{"formula": "LuTlSSe", "sg": "P-6m2", "xc": "B1WC", "computed bandgap energy [eV]": 1.69}
{"formula": "Li2Mg2AsP", "sg": "P-4m2", "case": "1/1 SL", "xc": "r²SCAN", "theoretical density [g cm⁻³]": 2.504, "mean nearest-neighbour distance [Å]": 2.615, "length of lattice vector a [Å]": 4.291, "c-axis lattice parameter [Å]": 6.066, "avg. distance from As to its 8 NNs [Å]": 2.642, "avg. distance from P to its 8 NNs [Å]": 2.613}
{"formula": "Li2MnSnSe4", "sg": "I-4", "xc": "GGA-PBEsol", "conduction-band effective mass [m0]": 0.87}
{"formula": "InCu3O2", "sg": "R-3m", "case": "pressure: 15 GPa", "xc": "OFR2", "D(E) averaged from about 0.2 eV below to about 0.2 eV above EF [states/eV per atom]": 0.156}